First-principles data

## InB5N3P3 (space group P-6m2)
LDA results
remark: doubtful: it includes the strain energy of another functional's geometry
E_f: 0.4 eV/atom

## ordered PtGe₀.₁₂₅Si₀.₈₇₅ (space group Pm)
SCAN results
remark: doubtful: it includes the strain energy of another functional's geometry
E_f: -0.8 eV/atom

## TaAl2 (space group P6222)
PET-OMat-S (machine-learned potential) results
E_f: -0.1 eV/atom

## WTiO₅ (space group Pmma)
PBE results
E_f: -2.4 eV/atom

## ZrHf₂SSe₅ (space group P3m1)
rev-vdW-DF2 results
remark: doubtful: it includes the strain energy of another functional's geometry
E_f: -1.5 eV/atom

## TaLaZn₂N₄ (space group I4̄m2)
PBEsol results
E_f: -0.6 eV/atom

## NiPdGeSi (space group Pmn2₁)
r2SCAN results
remark: doubtful: it includes the strain energy of another functional's geometry
E_f: -0.4 eV/atom

## schafarzikite-type NiSb₂O₄
PBE+U results
E_f: -1.6 eV/atom

## RuNbSr₂O₆ (space group P4/mbm)
RPBE results
remark: doubtful: it includes the strain energy of another functional's geometry
E_f: -2.2 eV/atom

## ordered Ge₁.₅Si₁.₅N₄ (space group Pm)
LDA results
remark: doubtful: it includes the strain energy of another functional's geometry
E_f: -0.8 eV/atom

## Ag₆MgCl₈ (space group Fm3̄m)
PBEsol+D3 results
remark: doubtful: it includes the strain energy of another functional's geometry
E_f: -0.9 eV/atom

## RuBi₂LaO₆ (space group R3)
PBE results
E_f: -1.5 eV/atom